Compound; Space group; System; Method; Remark; Result
α-quartz SiO2; -; Al incorporated on the Si sublattice adjacent to Na at an interstitial site, charge -1, spin 1/2, about C1 symmetry, nucleus: Si with 4 O at 1.65 to 1.78 Å, with the most spin; PBEsol on HSE06 geometries; this charge is never the stable one; net spin within the atom's Voronoi cell 0.492 electrons
As on Ga's site near the interface of Al2O3 on cation-terminated In0.5Ga0.5As(001); -; 9.3 Å into the In0.5Ga0.5As from interface 2, the lower cation-terminated (001) face of In0.5Ga0.5As against Al2O3; TASK; "one site in one model; shallow levels aren't counted"; "preferred charge state in the p-type limit (Fermi level at the In0.5Ga0.5As VBM) 2 e; thermodynamically stable charge state at EF = E_CBM in In0.5Ga0.5As 0.00 e"
the reaction SiH2I2* → SiHI2* + H* on Si-terminated NiSi2(111) precovered with 1.7 PF3 per nm²; -; 1.15 nm² cell; harmonic transition-state theory on rev-vdW-DF2; "this method missed its lab check on clean surfaces' barriers; an adsorbed state may be short-lived"; "log10(k1/s⁻¹), forward step, T = 200 °C 7.1; log10(k1/s⁻¹), forward step, T = 300 °C 8.0; log10(k1/s⁻¹), forward step, T = 400 °C 8.7; log10 of the reverse rate constant in s⁻¹ at 300 °C, per site at unit coverages -0.8"
O-deficient site (V_O) with added Se close to the a-Al2O3/a-InGaZnO4 interface; -; 0.2 Å into the a-InGaZnO4 from interface 1; HISS; "one site in one model; shallow levels aren't counted; the passivant doesn't stay bonded at the defect; includes a wider rearrangement of the stack; a more oxidized form may be more stable; its depth differs with its charge"; "q(EF = E_VBM), a-InGaZnO4 6 e; charge state of lowest formation energy at the conduction band minimum of amorphous InGaZnO4 0.00 e"
aniline adsorbed on GaN(10-10), with one OH on each top Ga and one H on each top N; -; undissociated, 1.01 molecules/nm²; r2SCAN+rVV10; not checked against measurements; adsorption energy, negative when adsorption is favourable -0.77 eV
gaseous ZnMe(OMe); -; name: methoxo(methyl)zinc; binary-encounter-Bethe (BEB) theory on G0W0 levels//ωB97X-D3(BJ); not checked against measurements; "Maxwell-averaged electron ionisation rate coefficient ⟨σv⟩ at Te = 2 eV 2.4e-16 m³/s; Maxwell-averaged electron ionisation rate coefficient ⟨σv⟩ at Te = 3 eV 2e-15 m³/s; Maxwell-averaged electron ionisation rate coefficient ⟨σv⟩ at Te = 5 eV 1.3e-14 m³/s; Maxwell-averaged electron ionisation rate coefficient ⟨σv⟩ at Te = 10 eV 7e-14 m³/s"
InAl7N8; Cm; interstitial K, an ordered alloy, with the pure elements as reservoirs; rev-vdW-DF2 with HSE06 band edges; "a lower state may be missing; not checked against measurements"; "energy of defect formation with the Fermi level at the gap centre 7.37 eV; ground-state defect charge for EF − EV = Eg/2 1 e"
monoclinic Ga2O3; -; C incorporated on the O sublattice adjacent to the O vacancy, on O bonded to 4 Ga at 2.01 Å on average and O bonded to 3 Ga at 1.87 Å on average, magnetization 0 μB per cell at charge +2 and 1 μB per cell at charge +1, not the lowest-energy form at charge +1; HISS; "one charge is never the lowest (negative U); one vibration describes it poorly; the host also self-traps holes; from an extrapolated curve; such barriers missed their lab check, and real ones can be far lower"; Marcus barrier for valence-band hole capture by the +1 charge state 0.52 eV
zinc-blende SiGe; F-43m, no. 216; Ni incorporated on the Si sublattice, an ordered alloy, charge -2, spin 1, about C3v symmetry, nucleus: Si with 4 Ge at 2.40 to 2.41 Å, 3.87 Å from the atom with the most spin, mean of 6 alike; DD-PBE0 on HSE06 geometries; the isotropic part lacks core polarization; "isotropic part of the ²⁹Si hyperfine tensor -15.0 MHz; anisotropic ²⁹Si hyperfine constant b (A∥ = a + 2b) -1.73 MHz"
a 5-atom Fe cluster on monolayer MoSe2; -; lowest form found, unreacted with the surface; r2SCAN+rVV10; "this method missed its lab check; rests on an intact structure that is metastable against reacting with the surface"; "dissociation energy for loss of one atom as an isolated adatom 1.70 eV; fragmentation energy, N → 3 + 2 atoms, both fragments adsorbed 3.07 eV"
the gas-phase abstraction GeCl2 + GeH3 → GeCl + GeH3Cl; -; -; ωB97M-V on a saddle from the learned potential OrbMol-v2; "not checked against measurements; DFT didn't confirm this saddle"; relative electronic energy of the doublet TS (separated reactants = 0) -7.1 kJ mol⁻¹
non-crystalline In–Ga–Zn oxide with [In]:[Ga]:[Zn] = 2:1:3; -; In atom (bonded to 6 O at 2.10 to 2.30 Å), quenched sample no. 5, free of defects; r2SCAN; "such values missed their lab check, which had only other elements; a learned potential made the glass"; "C_Q (e²qQ/h) of ¹¹⁵In -183 MHz; quadrupolar asymmetry parameter ηQ 0.72"